First-principles data

According to r2SCAN, orthorhombic AsS$_{2}$Sc$_{4}$ (Cmcm) has a ρλ figure of merit along the worst transport axis of 33.4 ×10⁻¹⁶ Ω m². At the r2SCAN level, tetragonal CaLa$_{6}$Sc (P4/mmm) shows a computed band gap E$_{g}$ of 0.0 eV. According to r2SCAN, Pd9Pt2Ag (P4/mmm) has an average QTAIM charge of Pd of 0.03 e, an average QTAIM charge of Pt of -0.22 e and an average QTAIM charge of Ag of 0.14 e. At the r²SCAN+U+rVV10 level, triclinic Br$_{5}$MnNa (P$\bar{1}$) shows a ΔH$_{f}$ of -0.9 eV per atom. According to r2SCAN, cubic CoCuHfIn (F$\bar{4}$3m) has a reflectance dip wavelength of 390 nm and a R$_{min}$ at the reflectivity dip of 39 %. At the r2SCAN level, monoclinic Fe$_{2}$Ni$_{8}$Rh (C2/m) shows an average Bader volume of Fe of 10.1 Å³, an average Bader volume of Ni of 10.9 Å³ and an average Bader volume of Rh of 14.8 Å³. At the r²SCAN+U level, orthorhombic Bi$_{2}$NiO$_{8}$Sb (Cmmm) shows a per-atom electron population of the occupied Sb(5s) states of 0.7, an occupied Sb 5s band center relative to the Fermi level of -9.44 eV, a per-atom electron population of the occupied Sb(5p) states of 1.1, an occupied Sb 5p band center relative to the Fermi level of -6.09 eV, a per-atom electron population of the occupied O(2p) states of 5.0 and an occupied O 2p band center relative to the Fermi level of -3.98 eV. At the r²SCAN+rVV10 level, monoclinic Si$_{2}$SnTe$_{6}$ (C2/c) shows an E_above_hull of 102 meV/atom, a cohesive energy of 3.16 eV per atom, a density of 5.37 g cm⁻³ and a heat of formation with spin-orbit effects included of -0.026 eV per atom. At the HSE06 level, trigonal CrF$_{6}$KPb (P$\bar{3}$1c) shows a computed band gap E$_{g}$ of 5.1 eV. According to r²SCAN shifted to the HSE06 gap, tetragonal F$_{13}$GaSb$_{4}$ (I$\bar{4}$) has a refractive index perpendicular to the c axis at 589 nm of 1.73 and a refractive index along the c axis at 589 nm of 1.77. At the r2SCAN level, hexagonal ordered Cr$_{2}$Sn$_{0.5}$Ge$_{0.5}$N (P$\bar{6}$m2) shows a real part of the dielectric constant at a wavelength of 633 nm of 5.9 and an absorptive part ε$_{2}$ of the complex permittivity for 633 nm light of 25. According to r²SCAN+rVV10, orthorhombic K$_{2}$S$_{2}$Se (Cmc2$_{1}$) has a ΔH$_{f}$ of -1.0 eV per atom. According to r2SCAN, monoclinic RuSe$_{5}$Y$_{6}$ (C2/m) has a volume of 25 Å³/atom. According to r2SCAN, Bi2Ti4O11 (C2/c) has an electron effective mass m$_{n}$* (density of states) of 2.3 m₀, an effective density of states for electrons at T = 300 K of 9e+19 cm⁻³, a spacing of the two lowest CBs of 0.00 eV, a m$_{h}$* of 2.0 m₀, a hole density-of-states effective mass of 4.6 m₀ and an effective DOS N$_{v}$ (T = 300 K) of 2.5e+20 cm⁻³. At the r2SCAN level, tetragonal In$_{3}$Mg$_{4}$ (I4/mmm) shows a L* of 95, an a* of 0.00, a CIELAB b* of 0.00 and a C*$_{ab}$ of 0.00. At the r2SCAN level, Ba4GeSb (C2/c) shows a magnetization of 0.039 T and a spin polarization at the Fermi level of -34 %. At the r2SCAN level, tetragonal BiPdRh (P4/nmm) shows a nearest-neighbour Rh–Bi distance of 2.73 Å and a nearest-neighbour Pd–Bi distance of 2.75 Å. According to r²SCAN+U, orthorhombic Fr$_{2}$KO$_{14}$Si$_{4}$U$_{2}$ (Cmmm) has a net magnetic moment μ of 0.0 μ_B/atom. At the r2SCAN level, Y3Cu4P4O2 (I4/mmm) shows a per-atom electron population of the occupied O(2p) states of 4.9 and an occupied O 2p band center relative to the Fermi level of -3.85 eV. According to r2SCAN, orthorhombic Pr$_{3}$Zn$_{11}$ (Immm) has a real part of the dielectric constant at a wavelength of 633 nm of -5.9 and an absorptive part ε$_{2}$ of the complex permittivity for 633 nm light of 23. At the r²SCAN+rVV10 shifted to the HSE06 gap level, ZrNBr (R-3m) shows a refractive index perpendicular to the c axis at 589 nm of 2.52 and a refractive index along the c axis at 589 nm of 2.44. At the r2SCAN level, tetragonal VW$_{7}$ (P4/mmm) shows a ΔH$_{f}$ of -0.1 eV per atom. According to r2SCAN, La2Rh5C3 (P4/mbm) has a C11 of 317 GPa, a C12 of 158 GPa, a C13 of 95.0 GPa, a C33 of 227 GPa, a C44 of 39.6 GPa and a C66 of 70.6 GPa. At the r2SCAN level, tetragonal CaP$_{3}$Rh$_{4}$ (P4/mmm) shows a ΔH$_{f}$ of -1.0 eV per atom.